DFT results

When the gas-phase dissociative ionization e⁻ + OsF5 → OsF4⁺ + F + 2 e⁻ is calculated with r2SCAN-D4//ωB97X-D3(BJ) (remark: not checked against measurements; a ground state's spin is unsure), the thermochemical threshold energy at 0 K is 14.25 eV.

When the electron-attachment-induced fragmentation of an isolated (CuH)2 cluster into CuH⁻ and CuH is calculated with PBE0-D3(BJ)//ωB97X-D3(BJ) (remark: not checked against measurements), the thermochemical threshold energy at 0 K is 0.79 eV.

We ran B2GP-PLYP-D3(BJ)//ωB97X-D3(BJ) on the Al⁺ + SH + 2e⁻ product channel in the electron ionization of gas-phase Al(SH) (remark: not checked against measurements) and found that its thermochemical threshold energy at 0 K is 9.74 eV.

We ran r2SCAN-D4//ωB97X-D3(BJ) on the process AsH2Cl(g) + e⁻ → AsHCl(g) + H⁺(g) + 2e⁻ (remark: not checked against measurements) and found that its thermochemical threshold energy at 0 K is 16.46 eV.

We ran B2GP-PLYP-D3(BJ)//ωB97X-D3(BJ) on the gas-phase dipolar dissociation e⁻ + Co(CO)3(NO) → Co(CO)2(NO)⁻ + CO⁺ + e⁻ (remark: not checked against measurements) and found that its thermochemical threshold energy at 0 K is 14.00 eV.

We ran PBE0-D3(BJ)//ωB97X-D3(BJ) on dissociative attachment of a free electron to an isolated GeS molecule to form Ge⁻ and S (remark: not checked against measurements) and found that its thermochemical threshold energy at 0 K is 4.25 eV.

We ran PBE0-D3(BJ)//ωB97X-D3(BJ) on the gas-phase dissociative electron attachment e⁻ + MoCl4(PMe3) → MoCl3(PMe3) + Cl⁻ (remark: not checked against measurements; a ground state's spin is unsure) and found that its thermochemical threshold energy at 0 K is -0.13 eV.

We ran CCSD(T)//ωB97X-D3(BJ) on the process WH2Cl3(g) + e⁻ → WH2Cl2(g) + Cl⁺(g) + 2e⁻ (remark: not checked against measurements; a structure keeps a stray imaginary mode) and found that its thermochemical threshold energy at 0 K is 16.46 eV.

We ran CCSD(T)//ωB97X-D3(BJ) on the gas-phase dissociative electron attachment e⁻ + RuH2(CO)2 → RuH2(CO)⁻ + CO (remark: not checked against measurements) and found that its thermochemical threshold energy at 0 K is 0.57 eV.

We ran B2GP-PLYP-D3(BJ)//ωB97X-D3(BJ) on the electron-attachment-induced cleavage of vapor-phase BF(OH)2 into neutral B(OH)2 and the atomic fluorine anion (remark: not checked against measurements) and found that its thermochemical threshold energy at 0 K is 3.81 eV.

When the gas-phase dissociative ionization e⁻ + AlBr3(thf) → AlBr2(thf) + Br⁺ + 2 e⁻ (thf: tetrahydrofuran) is calculated with r2SCAN-D4//ωB97X-D3(BJ) (remark: not checked against measurements), the thermochemical threshold energy at 0 K is 16.32 eV.

We ran r2SCAN-D4//ωB97X-D3(BJ) on the gas-phase dissociative electron attachment e⁻ + As(vinyl) → As + C2H3⁻ (remark: not checked against measurements) and found that its thermochemical threshold energy at 0 K is 2.40 eV.

When the gas-phase ion-pair formation e⁻ + MoMeCl3 → MoMeCl2⁺ + Cl⁻ + e⁻ is calculated with ωB97M-V//ωB97X-D3(BJ) (remark: not checked against measurements), the thermochemical threshold energy at 0 K is 8.56 eV.

When dissociative electron capture by gaseous InH3(OH2) to form atomic hydrogen and InH2(OH2)⁻ (a loose cluster of fragments) is calculated with ωB97M-V//ωB97X-D3(BJ) (remark: not checked against measurements), the thermochemical threshold energy at 0 K is 1.63 eV.

We ran r2SCAN-D4//ωB97X-D3(BJ) on the gas-phase DEA reaction MoF2Cl4 + e⁻ → MoF2Cl3⁻ + Cl (remark: not checked against measurements) and found that its thermochemical threshold energy at 0 K is -1.71 eV.

When the gas-phase dissociative electron attachment e⁻ + Sn(iPr)(NMe2)2 → Sn(NMe2)2⁻ + iPr is calculated with B2GP-PLYP-D3(BJ)//ωB97X-D3(BJ) (remark: not checked against measurements), the thermochemical threshold energy at 0 K is 0.19 eV.

We ran ωB97M-V//ωB97X-D3(BJ) on the gas-phase dissociative electron attachment e⁻ + Sc(OMe)3 → Sc(OMe)2⁻ + OCH3 (remark: not checked against measurements) and found that its thermochemical threshold energy at 0 K is 4.16 eV.

When the gas-phase dissociative electron attachment e⁻ + Ti(CF3)(OMe)3 → Ti(OMe)3 + CF3⁻ is calculated with B2GP-PLYP-D3(BJ)//ωB97X-D3(BJ) (remark: not checked against measurements), the thermochemical threshold energy at 0 K is 1.05 eV.

When the gas-phase dissociative electron attachment e⁻ + Al(iPr)3 → Al(iPr)2 + iPr⁻ is calculated with B2GP-PLYP-D3(BJ)//ωB97X-D3(BJ) (remark: not checked against measurements), the thermochemical threshold energy at 0 K is 3.31 eV.

When the gas-phase dissociative electron attachment e⁻ + SiHBrI → SiHBr⁻ + I is calculated with B2GP-PLYP-D3(BJ)//ωB97X-D3(BJ) (remark: not checked against measurements), the thermochemical threshold energy at 0 K is 0.70 eV.

When ion-pair production in the gas phase (e + RuClBr3 → RuBr3⁺ + Cl⁻ + e) is calculated with CCSD(T)//ωB97X-D3(BJ) (remark: not checked against measurements; some of this molecule's thresholds have a large triples correction; a ground state's spin is unsure), the thermochemical threshold energy at 0 K is 8.08 eV.

When the gas-phase dissociative ionization e⁻ + styrene → C8H7⁺ (SMILES [CH]=Cc1ccccc1) (rearranged) + H + 2 e⁻ is calculated with PBE0-D3(BJ)//ωB97X-D3(BJ), the thermochemical threshold energy at 0 K is 10.94 eV.

When the electron-attachment-induced cleavage of vapor-phase WSCl4 into neutral WCl4 and the atomic sulfur anion is calculated with CCSD(T)//ωB97X-D3(BJ) (remark: not checked against measurements; some of this molecule's thresholds have a large triples correction), the thermochemical threshold energy at 0 K is 2.07 eV.

We ran CCSD(T)//ωB97X-D3(BJ) on the electron-attachment-induced cleavage of vapor-phase C2F5I into neutral CF2ICF2 and the atomic fluorine anion (parent molecule: pentafluoroiodoethane) (remark: not checked against measurements) and found that its thermochemical threshold energy at 0 K is 1.91 eV.

We ran CCSD(T)//ωB97X-D3(BJ) on the gas-phase ion-pair formation e⁻ + Zr(NH2) → Zr⁺ + NH2⁻ + e⁻ (remark: not checked against measurements; a ground state's spin is unsure; an atom's spin-orbit lowering may be too small) and found that its thermochemical threshold energy at 0 K is 9.94 eV.

We ran B2GP-PLYP-D3(BJ)//ωB97X-D3(BJ) on the gas-phase DEA reaction ZrCl2(NH2) + e⁻ → ZrCl(NH2)⁻ + Cl (remark: not checked against measurements) and found that its thermochemical threshold energy at 0 K is 4.50 eV.

We ran ωB97M-V//ωB97X-D3(BJ) on the gas-phase dissociative ionization e⁻ + Si(tBu)F2 → SiF2 + tBu⁺ + 2 e⁻ (remark: not checked against measurements; unsure, as CCSD(T) disagrees) and found that its thermochemical threshold energy at 0 K is 7.85 eV.

When the gas-phase dissociative ionization e⁻ + SnMeF → SnF⁺ + CH3 + 2 e⁻ is calculated with ωB97M-V//ωB97X-D3(BJ) (remark: not checked against measurements), the thermochemical threshold energy at 0 K is 9.65 eV.

We ran PBE0-D3(BJ)//ωB97X-D3(BJ) on ion-pair production in the gas phase (e + MnCl(CO)2 → Mn(CO)2⁺ + Cl⁻ + e) (remark: not checked against measurements) and found that its thermochemical threshold energy at 0 K is 7.25 eV.

When the gas-phase ion-pair formation e⁻ + WO2(NMe2) → WO(NMe2)⁺ + O⁻ + e⁻ is calculated with ωB97M-V//ωB97X-D3(BJ) (remark: not checked against measurements; a ground state's spin is unsure; spin-contaminated), the thermochemical threshold energy at 0 K is 13.17 eV.

When the gas-phase dissociative electron attachment e⁻ + Ta(NMe2)5 → Ta(NMe2)4 + NMe2⁻ is calculated with ωB97M-V//ωB97X-D3(BJ) (remark: not checked against measurements), the thermochemical threshold energy at 0 K is 2.37 eV.

When the gas-phase EI fragmentation OsO3 + e⁻ → [OsO2]⁺ + O + 2e⁻ is calculated with PBE0-D3(BJ)//ωB97X-D3(BJ) (remark: not checked against measurements), the thermochemical threshold energy at 0 K is 15.96 eV.